Calculated properties

With r²SCAN+U+rVV10, we obtain for C₁₂H₂₄Cl₂N₄NiO₁₈Sr₂ in P1̄, #2 a mean Bader charge on strontium atoms of 1.72 e, a mean Bader charge on nickel atoms of 1.35 e, a mean Bader charge on carbon atoms of 0.99 e, a mean Bader charge on oxygen atoms of -1.26 e, a mean Bader charge on nitrogen atoms of -1.30 e and a mean Bader charge on hydrogen atoms of 0.53 e.

With r²SCAN+rVV10, we obtain for C₁₁H₁₈Cl₂N₄OPdS in P1̄, #2 a mean Bader charge on chlorine atoms of -0.64 e.

Calculations on YIn2GaS6 in C2/c with r²SCAN+rVV10 yield a mean Bader charge on yttrium atoms of 2.07 e, a mean Bader charge on indium atoms of 1.41 e, a mean Bader charge on gallium atoms of 1.30 e and a mean Bader charge on sulfur atoms of -1.03 e.

With r²SCAN, we obtain for Zn₂Au₄Sc₃ in C2/m, #12 a mean Bader charge on scandium atoms of 1.67 e, a mean Bader charge on gold atoms of -1.29 e and a mean Bader charge on zinc atoms of 0.08 e.

Calculations on In₃SrBa₂ in Cmmm, #65 with r²SCAN yield a mean Bader charge on barium atoms of 1.12 e, a mean Bader charge on strontium atoms of 1.29 e and a mean Bader charge on indium atoms of -1.17 e.

Calculations on Bi₂RuZr₃Y₃ in P6̄2m, #189 with r²SCAN+rVV10 yield a mean Bader charge on yttrium atoms of 1.48 e, a mean Bader charge on zirconium atoms of 0.81 e, a mean Bader charge on ruthenium atoms of -3.03 e and a mean Bader charge on bismuth atoms of -1.92 e.

Calculations on PuMgRbBr₆ in P3̄1c, #163 with r²SCAN+U yield a mean Bader charge on rubidium atoms of 0.88 e, a mean Bader charge on magnesium atoms of 1.72 e, a mean Bader charge on plutonium atoms of 1.96 e and a mean Bader charge on bromine atoms of -0.76 e.

With r²SCAN, we obtain for MoCoNi2 in Cmcm a mean Bader charge on molybdenum atoms of 0.73 e, a mean Bader charge on cobalt atoms of -0.13 e and a mean Bader charge on nickel atoms of -0.30 e.

Calculations on PuTe₃ in Cmcm, #63 with r²SCAN+rVV10 yield a mean Bader charge on plutonium atoms of 1.54 e and a mean Bader charge on tellurium atoms of -0.51 e.

Calculations on AuYP₂ in P4/nmm, #129 with r²SCAN yield a mean Bader charge on yttrium atoms of 1.82 e, a mean Bader charge on gold atoms of -0.19 e and a mean Bader charge on phosphorus atoms of -0.81 e.

With r²SCAN, we obtain for Al₁₀Co₂Y in Cmcm, #63 a mean Bader charge on yttrium atoms of 1.52 e, a mean Bader charge on cobalt atoms of -3.52 e and a mean Bader charge on aluminum atoms of 0.55 e.

Calculations on LuAg4 in I4/m with r²SCAN yield a mean Bader charge on lutetium atoms of 1.66 e and a mean Bader charge on silver atoms of -0.41 e.

Calculations on Al₂Au₂La in P4/nmm, #129 with r²SCAN yield a mean Bader charge on lanthanum atoms of 1.60 e, a mean Bader charge on gold atoms of -2.38 e and a mean Bader charge on aluminum atoms of 1.58 e.

Calculations on HgAg₅Cl₁₂ in P1̄, #2 with r²SCAN+rVV10 yield a mean Bader charge on silver atoms of 0.84 e, a mean Bader charge on mercury atoms of 0.93 e and a mean Bader charge on chlorine atoms of -0.43 e.

With r²SCAN+rVV10, we obtain for C₁₁H₉Cl₂NO₂ in P1̄, #2 a mean Bader charge on carbon atoms of 0.21 e, a mean Bader charge on hydrogen atoms of 0.09 e, a mean Bader charge on oxygen atoms of -1.01 e, a mean Bader charge on nitrogen atoms of -0.63 e and a mean Bader charge on chlorine atoms of -0.24 e.

With r²SCAN, we obtain for InZr3S6 in P21/m a mean Bader charge on indium atoms of 0.81 e, a mean Bader charge on zirconium atoms of 2.10 e and a mean Bader charge on sulfur atoms of -1.18 e.

Calculations on Mn₃As₂ in Cmc2₁, #36 with r²SCAN yield a mean Bader charge on manganese atoms of 0.83 e and a mean Bader charge on arsenic atoms of -1.25 e.

Calculations on Sr4Rh7P6 in Im-3m with r²SCAN yield a mean Bader charge on strontium atoms of 1.36 e, a mean Bader charge on rhodium atoms of -0.30 e and a mean Bader charge on phosphorus atoms of -0.56 e.

With r²SCAN, we obtain for Rh₂Ni₅Cr₅ in C2/m, #12 a mean Bader charge on chromium atoms of 0.68 e, a mean Bader charge on nickel atoms of -0.42 e and a mean Bader charge on rhodium atoms of -0.65 e.

Calculations on Fe7Ge in I4/mmm with r²SCAN yield a mean Bader charge on iron atoms of 0.06 e and a mean Bader charge on germanium atoms of -0.45 e.

Calculations on NiFe₃ in P4/mmm, #123 with r²SCAN yield a mean Bader charge on iron atoms of 0.14 e and a mean Bader charge on nickel atoms of -0.43 e.

With r²SCAN, we obtain for PdNiSc₃ in P2₁/m, #11 a mean Bader charge on scandium atoms of 1.42 e, a mean Bader charge on nickel atoms of -1.65 e and a mean Bader charge on palladium atoms of -2.61 e.

With r²SCAN+U, we obtain for NiZnF₆ in R3̄, #148 a mean Bader charge on zinc atoms of 1.61 e, a mean Bader charge on nickel atoms of 1.90 e and a mean Bader charge on fluorine atoms of -0.59 e.

With r²SCAN+rVV10, we obtain for PaP₂S₆ in P4₂/m, #84 a mean Bader charge on protactinium atoms of 2.27 e, a mean Bader charge on phosphorus atoms of 1.35 e and a mean Bader charge on sulfur atoms of -0.83 e.